DFT results

With HSE06 + spin-orbit coupling, we obtain for Si0.75Ge0.25/Si0.59375Ge0.40625 on Si0.90625Sn0.09375(001) a CBO (second layer relative to the first layer) of 0.147 eV, a VBO (first layer relative to the second layer) of -0.088 eV, a calculated bandgap of the first layer of 0.887 eV and a calculated bandgap of the second layer of 0.945 eV.
Calculations on the MgS–Hg0.25Zn0.4375Cd0.3125S heterointerface, pseudomorphic on MgS(001) with HSE06 + spin-orbit coupling yield a CBO (second layer relative to the first layer) of -1.454 eV, a VBO (first layer relative to the second layer) of -1.119 eV, a calculated bandgap of the first layer of 4.539 eV and a calculated bandgap of the second layer of 1.967 eV.